crystal, symmetry, theory, calculated electronic band gap [eV]
AcGaF6, R-3m, r2SCAN+SOC, 7.18